Simulation summary

r2SCAN+rVV10//rev-vdW-DF2 run on the reaction SiH(CH3)3* → SiH(CH3)2* + CH3* on Ir(111) precovered with 7.8 Si per nm², 1.03 nm² cell (remark: the same calculation in rev-vdW-DF2 missed its lab check on clean surfaces' barriers) finished: activation barrier from the adsorbed reactant = 1.09 eV, energy of the transition state relative to the gas-phase reactant = 0.66 eV, energy of the transition state less that on the clean surface, both relative to the gas = 0.21 eV
rev-vdW-DF2 run on the reaction N2H4* → NH2NH* + H* on Rh(111) precovered with 1.3 (Cp) per nm², 1.57 nm² cell (remark: this method missed its lab check on clean surfaces' barriers) finished: activation barrier from the adsorbed reactant = 0.74 eV, reverse activation barrier from the separately adsorbed products = 1.19 eV